Calculated properties

Task: estimate the r²SCAN result for rhombohedral NiPt2In4 (R-3m).
Answer: volume 20.3 Å3/atom